Formula & Theory & Nearest Cu neighbor distance in the transition-state geometry of the most favorable hop [Å] & Δz from the clean surface's topmost atom, at the saddle point of the hop with the lowest activation energy [Å] & Bader charge at the saddle point of the lowest-barrier hop [e] & Magnitude of the adatom's Hirshfeld magnetic moment (spin only) at the easiest hop's transition state [μ_B] \\
\hline
a single Ti adatom on Cu(100) under 1.5% of biaxial compression & r2SCAN+rVV10 & 2.39 & 1.89 & 0.91 & 1.97 \\